Calculated properties

Compound  Case  Functional  Remark  log10 of the W(110)/Si3N4 uptake rate ratio at 150 °C  log10 of the W(110)/Si3N4 uptake rate ratio at 250 °C  log10 of the W(110)/Si3N4 uptake rate ratio at 350 °C
W(110) (bare) against a-Si3N4 terminated by NH2 at 4.3 per nm² and NH at 4.3 per nm²  initial uptake of Mo(CO)6 after the inhibitor iodoethane (100 Pa; a layer with a one-molecule gap in each cell wherever it stays), precursor partial pressure 10 Pa  transition-state theory on rev-vdW-DF2//r2SCAN+rVV10 (no better than guessing on published processes)  this method missed its lab check on sticking probabilities; first steps on ideal surfaces, not a film's selectivity; one patch of a glass that a learned potential made; the slab has a lower form; this approach missed its lab check on selectivity; uptake on W(110) may be too high  13.2  11.5  10.3